Computed values

crystal & case & method & remark & result \\
\hline
amorphous HfO$_{2}$ with 6.7 OH per 100 Å² of surface & reaction O-[C4H12NSi]* + Hf(OiPr)4 → O-Hf(OiPr)3* + [C4H12NSi]OiPr (Hf(OiPr)4 = tetraisopropoxohafnium) at a full inhibitor layer of bis(dimethylamino)dimethylsilane (bound by SiMe2(NMe2)2 + H* → SiC4H12N* + C2H7N; 1.7 per nm²), 1.19 nm² cell & r2SCAN+rVV10 & not checked against measurements; crowded by its periodic images; one patch of a glass that a learned potential made & activation barrier (from the adsorbed state) 1.97 eV \\
bare W(110) & tetrakis(ethylmethylamido)hafnium adsorbed on a full inhibitor layer of aniline (bound by aniline → C6H6N* + ½ H2; 2.7 per nm²), 1.48 nm² cell, gas at 10 Pa & transition-state theory on rev-vdW-DF2//r2SCAN+rVV10 & not checked against measurements; with estimated vibrations & log10 of the equilibrium fractional coverage by the intact molecule, ignoring reactions (250 °C) -9.0 \\
bare Cu(111) surface & dicarbonyl(cyclopentadienyl)cobalt adsorbed on a full inhibitor layer of aniline (bound by aniline → C6H6N* + ½ H2; 5.4 per nm²), less one molecule per cell,, 1.48 nm² cell, gas at 10 Pa & transition-state theory on rev-vdW-DF2//r2SCAN+rVV10 & not checked against measurements; with estimated vibrations & log10 of the equilibrium fractional coverage by the intact molecule, ignoring reactions (250 °C) -10.2 \\
bare TiN(100) & reaction 4 PC8H18O3* → P2C16H34O5* + PC8H19O3* + PC8H17O3* + H2O* at a full inhibitor layer of octylphosphonic acid (bound by OctPO3H2 → PC8H18O3* + ½ H2; 5.0 per nm²), 1.78 nm² cell & RPBE//r2SCAN+rVV10 & r2SCAN+rVV10 missed its lab check on layers' densities and losses; a higher saddle may lie on the way; other bonds change too; the saddle may be that of another motion & activation barrier 1.61 eV \\
methylated amorphous SiO$_{2}$ with 2.8 Si-CH$_{3}$/nm² and 1.4 OH/nm² (model of SiOCH) & reaction O-[C3H9Si]* + NiCp2 → O-Ni(C5H5)* + [C3H9Si]C5H5 (NiCp2 = bis(cyclopentadienyl)nickel) at a full inhibitor layer of (dimethylamino)trimethylsilane (bound by SiMe3(NMe2) + H* → SiC3H9* + C2H7N; 0.7 per nm²), 1.45 nm² cell & r2SCAN+rVV10 & not checked against measurements; one patch of a glass that a learned potential made; the slab may have a lower form & reaction energy (from the separated reactants to the adsorbed products) 1.10 eV \\
bare Ru(0001) surface & reaction [C6H15O3Si]* + HfCp2Me2 → Me* + [C6H15O3Si]Hf(C5H5)2Me* (HfCp2Me2 = bis(cyclopentadienyl)dimethylhafnium) at a full inhibitor layer of trimethoxy(propyl)silane (bound by Si(nPr)(OMe)3 → SiC6H15O3* + ½ H2; 1.9 per nm²), less one molecule per cell,, 1.57 nm² cell & rev-vdW-DF2//r2SCAN+rVV10 & not checked against measurements; from a constrained structure, not a true saddle & transition-state energy (relative to the separated reactants) 0.28 eV; activation barrier (from the adsorbed state) 1.61 eV \\